amorphous SiO₂ slab bearing 4.1 OH per square nanometer of surface, band of the Si-O stretch of O bonded to Hf and Si (mixed with the Si-O stretch of OH bonded to Si; the higher in wavenumber of 2 such; one mode per cell) at the reacting site after the step O-H* + (O)2Hf(C5H5)(NMe2)* → (O)3Hf(C5H5)* + HNMe2 (earlier: HfCp(NMe2)3 binds at O-H and loses NMe2 as HNMe2, then the grafted group loses NMe2 as HNMe2 to another O-H), lateral cell size 1.5 nm²
functional: DFT (PBEsol)
remark: not checked against measurements; one small patch, and a learned potential made the glass; the product may have lower forms
out-of-plane IR intensity per cell: 110 km/mol

amorphous InGaZnO_x (In/Ga/Zn molar ratio 5/1/6), O atom (neighbours Zn at 1.98 Å (which has 5 O), Zn at 2.03 Å (4 O), In at 2.18 Å (6 O), In at 2.25 Å (6 O)), no defects, quench #7
functional: r2SCAN meta-GGA
remark: not checked against measurements; a learned potential made the glass
O 1s binding energy shift in the initial-state approximation, relative to the O mean in the pristine film: -0.02 eV

Si dangling bond bonded to two Si atoms and one Ge atom near the interface of a HfO₂/SiO₂ gate stack on strained Si₀.₅Ge₀.₅(001), Si₀.₅Ge₀.₅ at the in-plane lattice constant of Si, 0.6 Å into the Si0.5Ge0.5 from interface 4, the lower (001) face of Si0.5Ge0.5 against SiO2, total charge 0, reaction: Si• + H2 → Si-H + H
functional: LC-ωPBE
remark: one path at one site in one model; the same calculation in HSE06 missed its lab check
reaction energy from isolated reactants to isolated products: 1.07 eV

m-hafnium(IV) oxide, complex formed by a niobium substitutional on hafnium and a lutetium substitutional on hafnium, lowest formation energy configuration for each q
functional: HSEsol
remark: the supercell may bias an open shell's anisotropy; not checked against measurements
formation energy shift per percent of tensile biaxial (001) strain, q = +1, at EF = EV: -21 meV/%
strain derivative of the defect formation energy under uniaxial tension along [100], charge state +1, Fermi level at the VBM: 12 meV/%

bare r-TiO₂(110) (r = rutile), etch step *OH + *OH → *O + H2O(g) (H2O forming from OH and a neighbouring OH; once the site has reacted with 2 HCl), lateral cell area of 1.15 nm²
functional: HSE06-D3(BJ)//r2SCAN+rVV10
remark: not checked against measurements; a better way to the gas may need less; sensitive to the slab's thickness; the initial surface may have a lower form
effective barrier including desorption, defined as the largest rise from any state to a later state: 2.23 eV

BN (space group F-43m), Fe on B's site, charge 0, spin 5/2, about Td symmetry, nucleus: Fe with 4 N at 1.81 Å, part of the defect and with the most spin
functional: PBEsol on HSE06 geometries
remark: transition-metal guests' couplings missed their lab check; the orbital term is left out, and may be large
⁵⁷Fe isotropic HFC constant: -8.97 MHz
axial component T of the ⁵⁷Fe hyperfine tensor (A∥ = a_iso + 2T): 0.00 MHz

clean In₂O₃(111) (bixbyite, space group Ia-3), Cl atom (in Cl3Hf; bonded to Hf, and to In of the surface; one of 2 alike) of reacted HfCl4 (split into Cl3Hf (on In and O) and Cl (on In)), surface coverage 0.56 nm⁻²
functional: PBEsol ΔSCF on r2SCAN+rVV10 geometries
remark: its lab check passed, but had no case like this; other products may be lower
EB(Cl 2p3/2) (adsorbate-free surface E_vac = 0, calibrated to one experimental line): 203.83 eV

zincite (zinc monoxide), manganese substitutional on zinc, 1 × 10^20 defects per cm^3, each with charge +1 and 4 unpaired electrons, no phonon scattering by free carriers
functional: PBEsol (partly with r2SCAN force constants) + T-matrix and Boltzmann transport
remark: the same calculation in r2SCAN missed its lab check on dopants that give free carriers; leaves out scattering by the defect's spin or reorientation; from a small supercell, whose images affect the defect strongly; sensitive to a small gap between the defect's levels
average inverse relaxation time for phonon-defect scattering at 1.5 THz (mass term only): 0.026 ns⁻¹
average inverse relaxation time for phonon-defect scattering at 2 THz (mass term only): 0.094 ns⁻¹
average inverse relaxation time for phonon-defect scattering at 3 THz (mass term only): 1.3 ns⁻¹
average inverse relaxation time for phonon-defect scattering at 4 THz (mass term only): 2.4 ns⁻¹

amorphous Ga-Zn-O with Ga:Zn = 2:1, O atom (of a hydroxyl; neighbours Ga at 1.90 Å (which has 4 O), Zn at 2.11 Å (5 O), Zn at 2.14 Å (5 O); H at 1.000 Å; 1.0 Å from the defect) at interstitial H (charge +1; as a hydroxyl; nearest metals Ga at 2.3 Å, Zn at 2.4 Å, Ga at 2.5 Å, Ga at 2.5 Å and Zn at 2.6 Å)
functional: r2SCAN with a full core hole
remark: such values missed their lab check; a learned potential made the glass
E_onset(with defect) − E_onset(without defect) for the same atom's O K-edge absorption: 1.85 eV
O K-edge XANES centroid shift (same atom, with defect minus without): 0.59 eV

single Ta adatom at a close-packed step on vicinal Ni(100)
functional: transition-state theory on RPBE
remark: the same calculation in r2SCAN+rVV10 missed its lab check on barriers; the adatom is metastable, as it's lower once it enters or rearranges the surface
Γ_hop per path for step descent at 25 °C: 1e-20 s⁻¹
Γ_hop per path for step descent at 100 °C: 3.4e-14 s⁻¹
Γ_hop per path for step descent at 250 °C: 9e-07 s⁻¹
Γ_hop per path for step descent at 400 °C: 0.012 s⁻¹

amorphous HfF4, ligand transfer F* + SiBr4 → Br* + SiFBr3, which hands Br to a top Hf atom (originally bonded to 6 F), 1.39 nm² cell
functional: transition-state theory on ωB97M-V//r2SCAN+rVV10
remark: r2SCAN+rVV10 missed its lab check on barriers; one site of one small amorphous model
base-10 logarithm of the forward rate per unoccupied site in s⁻¹, from the gas at 1 Torr, 150 °C: -3.3
base-10 logarithm of the forward rate per unoccupied site in s⁻¹, from the gas at 1 Torr, 250 °C: -2.8
base-10 logarithm of the forward rate per unoccupied site in s⁻¹, from the gas at 1 Torr, 350 °C: -2.4
log10 of the rate constant (s⁻¹) from the adsorbed state at 150 °C: 2.1
log10 of the rate constant (s⁻¹) from the adsorbed state at 250 °C: 4.0
log10 of the rate constant (s⁻¹) from the adsorbed state at 350 °C: 5.2

monoclinic ZrO2 (space group P21/c), Cl on O's site next to Mg on Zr's site, charge -2, spin 1/2, on the O site with 3 Zr at a mean 2.09 Å, about C1 symmetry, nucleus: Cl with 1 Mg at 2.35 Å and 2 Zr at 2.48 to 2.53 Å, part of the defect, 2.48 Å from the atom with the most spin
functional: r2SCAN on HSE06 geometries
remark: the isotropic part lacks core polarization; in a test radical the isotropic part was over 25% off the all-electron value
isotropic part of the ³⁵Cl hyperfine interaction: -0.60 MHz
³⁵Cl dipolar hyperfine constant T (A∥ = a_iso + 2T): 0.57 MHz